ZnMn2SiS5 (space group P21) by r²SCAN+rVV10 → volume per atom 21.0 Å^3/atom
MnFeIn2O6 (space group Ibca) by r²SCAN+U → volume per atom 11.9 Å^3/atom
PdMgTe (space group No. 216) by r²SCAN+rVV10 → volume per atom 21.2 Å^3/atom
HfFeAs2 (space group Pnma), no spin by r²SCAN+rVV10 → volume per atom 16.3 Å^3/atom